Calculated properties

reaction Ru(acac)2(CO)2* → Ru(acac)(CO)2* + acac* on Ru(10-15) precovered with 1.2 acac per nm², 1.69 nm² cell, acac: acetylacetonate / rev-vdW-DF2 (remark: this method missed its lab check on clean surfaces' barriers; DFT didn't follow the whole path) / activation barrier from the adsorbed reactant: 0.65 eV / energy of the transition state relative to the gas-phase reactant: -2.33 eV
fluorinated (111) surface of cubic bixbyite In2O3, 3.4 F atoms/nm², ligand transfer F* + SiCl3(CH3) → Cl* + SiFCl2(CH3), which hands Cl to a top In atom (originally bonded to 3 O and 3 F), 1.78 nm² cell / r2SCAN+rVV10 (remark: not checked against measurements; the reagent may bind far more strongly at the surface's O) / adsorption energy before reaction (negative if bound): -0.51 eV
TiN(100) with Co in place of one N atom 2.1 Å below the surface / rev-vdW-DF2 (remark: this method missed its lab check on pure metals; a lower state may have been missed; a lower magnetic state may have been missed; reference state: a lower magnetic state may have been missed) / segregation energy (from the like site 4.3 Å deep, negative if this site is favored): -0.05 eV
wurtzite gallium mononitride, substitutional Fe impurity at the Ga site neighboring a substitutional Sn impurity at the Ga site, charge +1, spin 5/2, about Cs symmetry, nucleus: N with 3 Ga at 1.95 Å and 1 Fe at 1.96 Å, 1.96 Å from the atom with the most spin, mean of 2 alike / HSE06 / principal ¹⁴N hyperfine value (smallest in size): 3.65 MHz / principal ¹⁴N hyperfine value (middle in size): 3.86 MHz / principal ¹⁴N hyperfine value (largest in size): 6.70 MHz / core-polarization part of the isotropic ¹⁴N hyperfine coupling: -1.57 MHz
GaN in the flat-layer P6_3/mmc-type hexagonal structure (planarity imposed), 16.7% of cation sites occupied by Cr, stress-free, one quasi-random Ga40Cr8N48 cell / r2SCAN+rVV10 / effective coordination number of Ga: 3.9 / mean bond length of Ga: 1.966 Å / effective coordination number of Cr: 4.7 / mean bond length of Cr: 2.024 Å / effective coordination number of N: 4.0 / mean bond length of N: 1.976 Å
the reaction ScBr3* → ScBr2* + Br* on Al/Sc-terminated Al3Sc(111) precovered with 16.4 Al per nm², 1.16 nm² cell / rev-vdW-DF2 (remark: the barrier may be too high, as the path starts above the reactants' lowest state) / Sc-Br distance in the transition state (breaking bond): 3.89 Å / magnitude of the transition state's imaginary frequency (rigid slab): 23 cm-1 / net Bader charge on the adsorbate in the transition state: -0.80 e / zero-point correction to the forward barrier: -0.01 eV
Si0.5Ge0.5(100) surface with OH on the dimer Si and H on the dimer Ge, in a zigzag pattern along each row, band of the Si-O stretch of O bonded to Hf and Si (mixed with the symmetric N-C stretch of CH3 bonded to N; Hf-O stretch of O bonded to Hf and Si; one mode per cell) at the reacting site after the step O-H* + Hf(NMe2)4 → O-Hf(NMe2)3* + HNMe2, 1.2 nm² cell / PBEsol (remark: not checked against measurements; one random arrangement of the alloy; the product may have lower forms; rough, from few k-points) / infrared intensity (per cell, summed over both in-plane directions): 15 km/mol
amorphous 5:1:3 indium-gallium-zinc oxide, In atom (bonded to 6 O at 2.10 to 2.33 Å), defect-free, quenched sample 6 / r2SCAN (remark: such values missed their lab check, which had only other elements; a learned potential made the glass) / quadrupole coupling C_Q of ¹¹⁵In: 162 MHz / field-gradient asymmetry η: 0.87
the aqueous cleavage of the Si-Si bond of SiH2(SiH3)-SiH3 (a cluster model of silicon) by F⁻, 4 further explicit waters, etchant at 1 mol/L, associative path / ωB97M-V/SMD//B3LYP-D4 (remark: this method missed its lab check; the change with temperature is unreliable) / Gibbs energy barrier at 80 °C (largest rise from the reactants or any minimum reached first): 113.1 kJ/mol / log10 of the Eyring rate per bond in s⁻¹ (80 °C, 1 mol/L of etchant): -3.9
MgO (Fm-3m), N on O's site next to N on O's site, charge +3, spin 1/2, about C2v symmetry, nucleus: Mg with 4 O at 1.89 to 2.11 Å and 2 N at 1.98 to 2.54 Å, 2.54 Å from the atom with the most spin, mean of 2 alike / DD-PBE0 on HSE06 geometries / quadrupole coupling eQVzz/h of ²⁵Mg: -6.00 MHz / net spin on the atom (in its Voronoi cell): 0.024 electrons
amorphous In-Zn-O with In:Zn = 2:1, O atom (bonded to 2 In and 1 Zn at 1.90 to 2.07 Å), defect-free, quenched sample 5 / HSE06 on r2SCAN geometries (remark: such values missed their lab check; a learned potential made the glass) / quadrupole coupling C_Q of ¹⁷O: 5.93 MHz
low-cristobalite SiO2(101) carrying 4.9 single (Q³) SiOH groups per 100 Å², reaction O-Sn(NMe2)3* + H2 → O-SnH(NMe2)2* + HNMe2 (co-reactant's ligand exchange; following O-H* + Sn(NMe2)4 → O-Sn(NMe2)3* + HNMe2; the grafted Sn is bonded to one O of the surface), 1.63 nm² cell / HSE06-D3(BJ)//r2SCAN+rVV10 with a ωB97M-V cluster correction (remark: not checked against measurements) / adsorption energy before reaction (negative if bound): -0.11 eV / reaction energy (from the separated reactants to the separated products): -0.07 eV / reaction energy (from the separated reactants to the adsorbed products, before desorption): -0.58 eV / desorption energy of the gaseous product: 0.51 eV
gas-phase reaction TaCl4(NHMe) → TaHCl4 + HN=CH2 / transition-state theory on ωB97M-V//PBE0-D3(BJ) (remark: not checked against measurements; the saddle lies below the separated products) / log10 of the high-pressure rate constant in s⁻¹ (400 °C): -1.2
4H-SiC(0001) surface with 1 ML OH (one per outermost Si atom), ordered monolayer of the silanetriol C6H3F5O3Si (O-H* + R-Si(OH)3 → O-Si(OH)2R* + H2O, R = pentafluorophenyl), 3.05 molecules per nm², 1 per cell / rev-vdW-DF2 (remark: on the hexagonally stacked one of this polytype's two terraces; the silanes aren't cross-linked) / mean number of bonds to the surface: 1 per molecule / bond length from the molecule's Si to the surface's O: 1.63 Å
amorphous 2:1:3 indium-gallium-zinc oxide, In atom (bonded to 5 O; 3.78 Å from the defect) at an O vacancy (charge +2; the missing O was bonded to 1 Ga and 3 Zn; nearest metals Zn at 2.2 Å, Ga at 2.2 Å, Zn at 2.2 Å, Zn at 2.6 Å and Ga at 3.2 Å) / r2SCAN (remark: not checked against measurements; a learned potential made the glass; includes a lasting rearrangement of the glass; without the cell's charged background, about 0.2 eV higher per unit of positive charge; with the core hole its sign may differ) / initial-state In 1s binding-energy shift (relative to its element's mean in the defect-free film): -0.04 eV / initial-state In 1s binding-energy shift (relative to the same atom without the defect): -0.04 eV
O_i near the a-HfO2/a-In2O3 interface, 0.3 Å into the amorphous HfO2 from interface 2, bonded to 1 Hf + 2 O at charge +2, bonded to 3 Hf at charge -2 / HISS (remark: one site in one model; the same calculation in HSE06 missed its lab check) / transition level above valence band of amorphous In2O3 (+2/0): 1.04 eV
Si42C10O64 model of amorphous silicon oxycarbide containing 9 at.% carbon and no hydrogen, reaction Si-C + H2S → Si-SH + H-C of one molecule with one Si-C bond, at one 1.94 Å bond picked for a low transition state, with the attacked Si bonded to 3 O and 1 C, and the leaving C to 4 Si at angles of 106°, 110° and 114° to the bond / rev-vdW-DF2 on r2SCAN+rVV10 geometries (remark: not checked against measurements; the glass is a bond-switching model) / energy of the molecule beside the bond before it reacts (relative to the free gas and the empty glass): -0.49 eV
surface-fluorinated α-Al2O3(0001), 15.3 F nm⁻², ligand transfer F* + AlH(CH3)2 → H* + AlF(CH3)2, which hands H to a top Al atom (originally bonded to 3 O and 3 F), 1.37 nm² cell / r2SCAN+rVV10 / Bader charge of the reacting F atom at the transition state: -0.91 e / Bader charge of the reacting H atom at the transition state: -0.80 e
Ca/W co-doped tetragonal Hf0.5Zr0.5O2 (P42/nmc) with 3.12% Ca and 3.12% W on the cation sites, stress-free, one quasi-random Hf15Zr15CaWO64 cell / PBEsol (remark: not checked against measurements) / calculated band gap (counting any defect levels): 2.9 eV
amorphous In-Ga-Zn oxide (In:Ga:Zn = 5:1:6), In atom (bonded to 7 O; 3.86 Å from the defect) at interstitial H (charge +1; as a hydroxyl; nearest metals Zn at 2.2 Å, In at 2.5 Å, Zn at 2.5 Å, In at 2.5 Å and In at 2.6 Å) / r2SCAN (remark: such values missed their lab check, which had only other elements; a learned potential made the glass) / quadrupole coupling C_Q of ¹¹⁵In: 133 MHz / field-gradient asymmetry η: 0.78
HCHO* → HCO* + H* on Mo(110) precovered with 6.2 I/nm², 1.12 nm² cell / r2SCAN+rVV10//rev-vdW-DF2 (remark: the same calculation in rev-vdW-DF2 missed its lab check on clean surfaces' barriers; any barrier to entering the layer is left out) / energy of the transition state relative to the gas-phase reactant: -1.24 eV
gas-phase abstraction Ru(Me-amd)2(CO)2 + CH3 → Ru(CH3NC(CH3)NCH2)(Me-amd)(CO)2 + CH4, Me-amd: N,N'-dimethylacetamidinate / ωB97X-D3(BJ) / activation entropy at 298 K and 1 bar (from separated reactants, doublet path): -141.8 J/(mol K) / zero-point contribution to the activation enthalpy (from separated reactants, doublet path): -1.3 kJ/mol
amorphous Ga-Zn-O with Ga:Zn = 5:1, O atom (bonded to 1 Ga and 2 Zn; 3.19 Å from the defect) at interstitial H (charge +1; as a hydroxyl; nearest metals Ga at 2.3 Å, Ga at 2.4 Å, Ga at 2.7 Å, Ga at 2.9 Å and Ga at 3.0 Å) / r2SCAN (remark: such values missed their lab check; a learned potential made the glass) / quadrupole coupling C_Q of ¹⁷O: 5.00 MHz / field-gradient asymmetry η: 0.74
a single Mg adatom on Si(111), with one Cl on each top Si atom / transition-state theory on rev-vdW-DF2 with r2SCAN+rVV10's prefactor (remark: the same calculation in r2SCAN+rVV10 missed its lab check on barriers; the adatom is metastable, as it's lower once it enters or rearranges the surface) / rate per path of hopping in the easiest direction (25 °C): 8e+07 s⁻¹ / rate per path of hopping in the easiest direction (100 °C): 7.6e+08 s⁻¹ / rate per path of hopping in the easiest direction (250 °C): 9.8e+09 s⁻¹ / rate per path of hopping in the easiest direction (400 °C): 4.1e+10 s⁻¹
aqueous oxidation of the Si-C bond in Si(OH)2F-CH2SiH3, a cluster model of SiC or SiCO, by H2SO5, 3 further explicit waters, etchant at 1 mol/L, its parts already together, multistep oxidation / LC-ωPBE-D3(BJ)/SMD//B3LYP-D4 (remark: this method missed its lab check; the change with temperature is unreliable) / log10 of the Eyring rate per bond in s⁻¹ (80 °C, 1 mol/L of preassociated etchant): -12.3 / log10 of the Eyring rate per bond in s⁻¹ (130 °C, 1 mol/L of preassociated etchant): -10.5
aluminium trifluoride, lattice F atom given an initial recoil energy, α-AlF3 structure, bonded to 2 Al, 176-atom cell at 0 K, kicked about 3° off [11-20], 39° from pointing at a bonded neighbour, on a line that passes 0.2 Å from the F atom 4.8 Å ahead, one trajectory after a recoil of 22.6 eV / r2SCAN molecular dynamics / number of vacant Al sites left: 0.00 / number of vacant F sites left: 1 / number of atoms left out of place (interstitial, shifted or on another element's site): 1 / number of atoms that took a like atom's site: 0.00 / final distance of the struck atom from its site: 3.5 Å
anatase (titanium(IV) oxide), substitutional N impurity at the O site, net spin 2 μB at charge +3 and 1 μB at charge +2, in a metastable form at charge +3 / DD-r2SCAN (remark: one charge is never the lowest (negative U); such values missed their lab check) / vertical emission energy if radiative (electron capture at charge +3): 0.86 eV
thermal ALD of ZrAl3 on Al-terminated D023-ZrAl3(110) from ZrF4, then Al(N(CH3)2)3, then H2, doses: 10 Pa for 2 s then 100 Pa for 10 s then 100 Pa for 10 s, with 5 s purges / a mean-field microkinetic model on RPBE//rev-vdW-DF2 (worse than guessing on published processes) (remark: this model missed its lab check; saturation is unsure, as dense layers rebuild the surface; no growth of ZrAl3, with solid ZrN favoured; that may be false, as this functional puts deposition too far uphill) / net Al growth per cycle (100 °C): -0.027 atoms/nm² / net Zr growth per cycle (100 °C): 0.00 atoms/nm²
indium gallium zinc oxide (P2/m, no. 10), Zn-on-Ga antisite neighboring a vacant Ga site, with its cations ordered, net spin 0 μB at charge -2 and 1 μB at charge -3, in a metastable form at charge -2 / DD-r2SCAN (remark: one charge is never the lowest (negative U); may be a broken-symmetry spin state; the pair isn't bound at some charges; the carrier's state changes on the way, so the curve is extrapolated; the carrier changes its orbital on the way; from an extrapolated curve; such barriers missed their lab check, and real ones can be far lower) / classical capture barrier from the configuration-coordinate curves (electron capture at charge -2): 0.06 eV
reaction Ni(CH2CHCH2)Cp(g) + 3 CH3CH2OH(g) → Ni(s) + 8/3 CH3CHCH2(g) + 3 CH3CHO(g) / ωB97M-V with measured sublimation enthalpies (remark: this method missed its lab check) / reaction enthalpy at 298 K: -0.44 eV
Ni(iPr-amd)2(ads) → Ni(CH3CH(CH3)NC(CH3)NC(CH3)CH3)(iPr-amd)(ads) + H(ads) on C2H5-precovered (4.9 per nm²) Al/Ni-terminated NiAl(110), 1.64 nm² cell, iPr-amd: N,N'-diisopropylacetamidinate / harmonic transition-state theory on rev-vdW-DF2 (remark: this method missed its lab check on clean surfaces' barriers; the barrier may be too high, as the path starts above the reactants' lowest state; may be too fast, as any rise to the separated fragments isn't counted) / log10 of the forward rate constant in s⁻¹ (200 °C): -3.6 / log10 of the forward rate constant in s⁻¹ (300 °C): -0.9 / log10 of the forward rate constant in s⁻¹ (400 °C): 1.1 / log10 of the reaction probability per collision from the gas (300 °C, if the layer doesn't block it): -12.4
isolated slab with 6 metal-atom layers built from bulk P42/nmc Hf0.5Zr0.5O2 in the (101) orientation, indexed on a 3.6 × 3.6 × 5.2 Å cell, Hf and Zr in alternate planes, bare, doped with 1 Ce for Hf per 45 Å² cell, dopants in the second cation layer / r2SCAN+rVV10 (remark: not checked against measurements) / solution energy (taking up fluorite CeO2 and giving off monoclinic HfO2): 0.347 eV per Ce / change on doping in the vacuum-level step (face near the dopants minus far face): -0.03 eV